DFT results

crystal & space group & case & method & remark & result \\
\hline
OH-terminated AlN(0001) with H$_{2}$O replacing OH on one in four of the top Al atoms & - & N atom (in NH4, which has no bond to the surface; bonded to 4 H; donating 3 H bonds to O) of reacted NH3 (turned into NH4 (with H from the slab, with no bond to the surface)), coverage 1.00 per nm² & HSE06 ΔSCF on r2SCAN+rVV10 geometries & not checked against measurements; the slab has an unscreened polarization field; the surface is metastable, as it has a lower form; other products may be lower & shift in N 1s core ionisation energy relative to nitrogen attached to 3 H in NH$_{3}$ gas 0.59 eV \\
wurtzite GaN & P6$_{3}$mc & In atom occupying a Ga lattice site neighboring a Be atom occupying a Ga lattice site (In$_{\mathrm{Ga}}$–Be$_{\mathrm{Ga}}$), charge -1, atom: N with 1 Be at 1.78 Å, 2 Ga at 1.92 to 1.93 Å and 1 In at 2.09 Å, 1.8 Å from the defect & HSE06 ΔSCF on r2SCAN geometries & such values missed their lab check & N 1s BE shift vs. pristine crystal -0.98 eV \\